[r2SCAN+SOC] Ca2PdIn in P4/mmm, (110) surface, 5.0 Å film: work function φ = 3.0 eV